Ag3Au7Zn2 (P2/m) by r2SCAN => ΔHf -0.06 eV/atom
La2NiSi (Amm2) by r2SCAN => La-5d N(EF) per eV per La atom 0.76, La-4f N(EF) per eV per La atom 0.079, Ni-3d N(EF) per eV per Ni atom 0.35, Si-3p N(EF) per eV per Si atom 0.29
HfTi2Se6 (P-31m) by r2SCAN+rVV10 => density of states at the Fermi level 0.053 per eV per atom
Bi4Nb2O11 (P-1) by r2SCAN => bulk modulus B0 78 GPa
Ca3Au2Sb2 (C2/m) by r2SCAN+rVV10 => Vzz(Sb) 29.5 ×10²¹ V/m², quadrupole asymmetry parameter for antimony 0.64, abs(CQ) for Sb 387 MHz, maximum antimony nuclear quadrupole resonance (NQR) frequency 109 MHz
K2Mg(SO4)2·2H2O (P-1) by r2SCAN+SOC => SOC-induced valence-band spin splitting 0.00 meV, α (VB spin splitting) 0.00 eV Å, conduction-band spin splitting 0.00 meV, CB spin-splitting coefficient α 0.00 eV Å
ZrCu8In3 (R3m) by r2SCAN => reflectivity at 450 nm 59 %, reflectivity at 550 nm 65 %, reflectivity at 633 nm 69 %, reflectivity at 650 nm 70 %
Ac2ScInO6 (P21/c) by r2SCAN => energy offset between the first and second valence bands 0.07 eV